First-principles data

| Compound | Symmetry | Theory | Result |
|---|---|---|---|
| NaBe4P3 | R-3m, No. 166 | r²SCAN | r2SCAN high-frequency relative permittivity 7.60 |
| Zn2(AsO4)(OH) | Pnnm, No. 58 | r2SCAN+rVV10 | net magnetization 0.00 μ_B/atom |
| beta-HfNI | - | a calculation of effective masses (r2SCAN on HSE06+D3's structure, without spin-orbit coupling) | minimum eigenvalue of the hole effective-mass tensor 0.59 mₑ; highest hole effective mass in any crystal direction 1.97 mₑ; energy separation to the next band at the valence band maximum 0.00 eV; smallest vertical gap to the next band up among states near the conduction band edge 1.31 eV; minimum splitting between the top two valence bands near the VBM 0.00 eV |
| KTaTe2 | R3m, No. 160 | r2SCAN+rVV10 | theoretical lowest direct bandgap 0.84 eV |
| LiNbF6 | Fm-3m, No. 225 | HSE06 | theoretical VBM–CBM gap 7.43 eV |
| Dy3Hg3Sn2 | Cmcm, No. 63 | PBEsol, quasi-harmonic to first order | mean linear thermal expansivity at 300 K calculated with the PBEsol functional 15.3 ppm/°C; PBEsol mean coefficient of linear thermal expansion (CLTE) between 300 and 1000 K 15.6 ppm/°C; PBEsol Grüneisen parameter γ at 300 K 2.00; PBEsol temperature derivative of pressure at constant volume at 300 K 3.44 MPa/K |
| Si2O3 | R-3c, No. 167 | r²SCAN | electron effective mass for density of states calculations 5.64 mₑ; minimum directional electron effective mass 0.69 mₑ; heaviest principal electron mass 2.71 mₑ; CB to CB+1 separation ΔE at the CBM k-point 0.24 eV; density of states effective mass of holes mdh 0.66 mₑ; minimum eigenvalue of the hole effective-mass tensor 0.35 mₑ |
| ZrCuAl | Imma | r²SCAN | volumetric mass density 6.19 g/cc; energy above the lowest-energy combination of other phases 17 meV/atom; cohesive energy (E_coh) 4.85 eV atom⁻¹; density of states at the Fermi level 0.51 per eV per atom |
| Na2TlBS3 | Cm, No. 8 | r2SCAN+rVV10 | net magnetization 0.00 μ_B/atom |
| Li3Ca4RhN4 | Pm, No. 6 | r²SCAN | net magnetization 0.00 μ_B/atom |
| AcN | P63mc | HSE06 | net magnetization 0.00 μ_B/atom |
| ZnPtTeO6 | P312, No. 149 | HSE06 | theoretical VBM–CBM gap 3.28 eV |
| Cs2B2S3O13 | P21/c, No. 14 | r2SCAN, of the electrons alone, at long wavelengths | birefringence magnitude 0.009; optical refractive index 1.546 |
| pyrochlore Lu2Ti2O7 | - | r²SCAN | frequency of the highest optical mode at q = 0 neglecting LO–TO splitting 802 1/cm; frequency of the most intense Raman mode in the 120–400 cm⁻¹ range 305 1/cm; scattering efficiency S of the strongest band at Raman shifts from 120 to 400 cm⁻¹ 689.3 10⁻⁹ per cm and steradian; Raman efficiency summed over all non-longitudinal modes between 120 and 400 cm⁻¹ 826.8 10⁻⁹ per cm and steradian; peak area of the strongest Raman mode in the 120–400 cm⁻¹ region normalized to the area of the entire spectrum 59 % |
| K2Sn2Ge2O7 | P-3m1, No. 164 | r²SCAN | net magnetization 0.00 μ_B/atom |
| BiAuO2 | C2/c | r²SCAN | enthalpy of formation -0.77 eV atom⁻¹ |
| Cu2Ga2Se3S | Pm, No. 6 | HSE06 | V/N 21.3 Å^3/atom |
| TiP2O6F2 | P-3m1, No. 164 | vdW-DF3-opt2 | V/N 12.8 Å^3/atom |
| Th2NbN3 | Immm, No. 71 | r2SCAN+rVV10, from the optical spectrum | Drude plasma frequency 4.02 eV |
| Nb5Bi2 | I4/mmm, No. 139 | isotropic Eliashberg theory in PBEsol | superconducting transition temperature from isotropic Eliashberg theory 2.1 K |
| BaZn2F6 | P-31m | HSE06 | theoretical lowest direct bandgap 7.31 eV |
| Zr3Ga2 | P4/mbm, No. 127 | r²SCAN | enthalpy of formation -0.62 eV atom⁻¹ |
| Ta2AuC | P63/mmc | r²SCAN | V/N 14.7 Å^3/atom |
| Sc2Ge2O7 | C2/c | r²SCAN | static dielectric constant ε0 18.2 |